Computed values

Formula; Symmetry; Functional; Remark; E_form [eV atom⁻¹]
Au2La2Mg2Si3Ge; C2, monoclinic; HSE06; -; -0.67
Al4Ni; R-3m, rhombohedral; RPA@PBEsol; doubtful: it includes the strain energy of another functional's geometry; -0.16
Ti2CuC; P63/mmc; GGA-PBEsol; -; -0.45
AlGaTeS2; Cmc21, orthorhombic; r²SCAN+D3(BJ); -; -0.81
AlCa2AsO6; Fm-3m, cubic; r²SCAN; -; -2.69
Al5Ir4Ti; P4/mmm, tetragonal; r²SCAN+rVV10; doubtful: it includes the strain energy of another functional's geometry; -0.93
Rh2MgB2; I4/mmm, tetragonal; r²SCAN+rVV10; -; -0.48
AlGa3P2N2; Cmm2, orthorhombic; r²SCAN; -; -0.49
La4Te2Se2HF3; Cm, monoclinic; PET-MAD-S 1.6 (machine-learned potential); -; -2.82
MoRu; Pmma; HSE06; -; 0.10
Al6As5Sb; P-4m2, tetragonal; LDA; doubtful: it includes the strain energy of another functional's geometry; -0.39
Na3F2Cl; P-3m1, trigonal; HSE06; -; -2.46
TaTiW6; P4/mmm; MACE-MPA-0 (machine-learned potential); -; -0.08
AuSrF5; P-1, triclinic; HSE06; -; -2.36
AgBC4P4; P-43m, cubic; r²SCAN; -; 0.95
AlCuRu4Mo2; R-3m, rhombohedral; MACE-MPA-0 (machine-learned potential); -; -0.10
Ag2CdPbS2Se2; Fmm2; HSE06; -; -0.32
In2MgSr; Fm-3m, cubic; r²SCAN+D3(BJ); -; -0.37
Mn4Co4BiSb3; P-43m; AM05; doubtful: it includes the strain energy of another functional's geometry; 0.00
CrRb2Br4; I4/mmm, tetragonal; LDA; doubtful: it includes the strain energy of another functional's geometry; -1.47
AgPS; Pnma, orthorhombic; r²SCAN+D3(BJ); doubtful: it includes the strain energy of another functional's geometry; -0.18
Al3In2MgY3La3; Imm2, orthorhombic; vdW-DF3-opt1; doubtful: it includes the strain energy of another functional's geometry; -0.39
PbBiO2Cl; Cmcm; LDA; -; -1.58
Ti3ZrS8; R-3m, rhombohedral; GGA-PBEsol; -; -1.40
Re3TiS6Te2; P3m1, trigonal; r²SCAN+D3(BJ); -; -0.52
Au2Cs3I; Immm, orthorhombic; r²SCAN; -; -0.83
AlAuTa; I4mm, tetragonal; PET-OMAD-S (machine-learned potential); -; -0.26
KNaPbHgCl6; R3; LAK; -; -1.57
Hg3CdSeTe3; R3m, rhombohedral; r²SCAN+rVV10; doubtful: it includes the strain energy of another functional's geometry; -0.26
LuLa3O6; P3m1, trigonal; optPBE-vdW; -; -3.66
Ga2AgSc3; P4/mmm, tetragonal; optPBE-vdW; -; -0.50
Pt7PdGe2; Cm, monoclinic; r²SCAN+rVV10; -; -0.24